{"compound": "GeSc4Te7", "space_group": "P-3m1", "method": "rev-vdW-DF2", "electron effective mass [mₑ]": 0.63}